Simulation summary

* V2FePd [P4/mmm]: DFT (r2SCAN) absorptive part of the interband relative permittivity at 3 eV 24, absorptive part of the interband relative permittivity at 5 eV 10
* K2TlNbBr8 [P-1]: r2SCAN+rVV10 3p-projected electron count per K site in the occupied bands 6.0, centroid of the occupied K 3p PDOS (E_VBM = 0) -12.49 eV, 6s-projected electron count per Tl site in the occupied bands 1.9, centroid of the occupied Tl 6s PDOS (E_VBM = 0) -3.88 eV, 6p-projected electron count per Tl site in the occupied bands 0.8, 4d-projected electron count per Nb site in the occupied bands 3.6